Q: What does r²SCAN give for tetragonal NaAlSi$_2$ (I$\bar{4}$2d)?
A: The net magnetic moment μ is 0.0 μB per atom.

Task: estimate the r²SCAN result for Pt4SiH2 (I4/mmm).
Answer: net magnetic moment μ 0.0 μB per atom

Task: estimate the r²SCAN result for tetragonal CaCu$_2$Ga$_2$ (I4/mmm).
Answer: net magnetic moment μ 0.0 μB per atom

Task: estimate the r²SCAN result for Ca4MgTi2N6 (C2/m).
Answer: net magnetic moment μ 0.0 μB per atom

Task: estimate the GGA-PBEsol result for cubic ScMgRh$_2$ (Fm$\bar{3}$m).
Answer: net magnetic moment μ 0.0 μB per atom

Q: What does GGA-PBEsol give for orthorhombic Sc$_3$CrC$_4$ (Immm)?
A: The net magnetic moment μ is 0.0 μB per atom.

Task: estimate the r²SCAN result for trigonal Ca$_2$SF$_2$ (P$\bar{3}$m1).
Answer: net magnetic moment μ 0.0 μB per atom

Task: estimate the r²SCAN+rVV10 result for monoclinic Cs$_2$Zr$_3$Se$_6$ (Cm).
Answer: net magnetic moment μ 0.0 μB per atom